Computed values

Task: estimate the DFT (PBEsol) result for Bi_Ti in Ti3InN [R-3m] (on 1 of 21 sublattice sites).
Answer: energy of substitution 4.00 eV

Task: estimate the r²SCAN+D4 result for Cd_Ga (site 3 of 4) in Ga8PAs7 [P2] (on 1 of 16 sublattice sites) (remark: doubtful).
Answer: energy of substitution 1.26 eV

Q: What does optB88-vdW give for As_Te (site 2 of 5) in Sb4STe5 [Pm] (on 1 of 20 sublattice sites) (remark: doubtful: it includes the strain energy of another functional's geometry)?
A: The energy of substitution is 0.67 eV.

Q: What does optB88-vdW give for Cd_Ag (site 2 of 2) in Ag2CuPTe4 [I-4] (on 1 of 8 sublattice sites) (remark: doubtful: it includes the strain energy of another functional's geometry)?
A: The energy of substitution is -0.57 eV.

Q: What does DFT (PBEsol) give for Br substituting for O in delafossite CuInO2 [R-3m] (1 in 14)?
A: The energy of substitution is 3.51 eV.

Task: estimate the r²SCAN+rVV10 result for Au_Ge in Y5Ge3 [P63/mcm] (on 1 of 12 sublattice sites).
Answer: energy of substitution 1.04 eV

Task: estimate the TM result for Mn_Cu in Ti3Cu2O [P4132] (on 1 of 8 sublattice sites) (remark: doubtful: it includes the strain energy of another functional's geometry).
Answer: energy of substitution 0.20 eV

Q: What does SevenNet-l3i5 (machine-learned potential) give for W_Co in FeSi-type cobalt monosilicide (on 1 of 16 sublattice sites)?
A: The energy of substitution is 1.69 eV.

Task: estimate the rVV10 result for P_Se (site 1 of 2) in 4H(b)-tantalum diselenide (on 1 of 24 sublattice sites).
Answer: energy of substitution 0.63 eV

Q: What does DFT (PBEsol) give for P_C in UB2C [R-3m] (on 1 of 6 sublattice sites)?
A: The energy of substitution is 1.59 eV.

Task: estimate the optB88-vdW result for vanadium incorporated on the indium sublattice in Cu3Au-type Pt3In (on 1 of 8 sublattice sites) (remark: doubtful: it includes the strain energy of another functional's geometry).
Answer: energy of substitution -0.89 eV

Task: estimate the DFT (r2SCAN) result for As_Sn (site 3 of 4) in NiAuSn6 [C2/m] (on 1 of 24 sublattice sites) (remark: doubtful).
Answer: energy of substitution -0.14 eV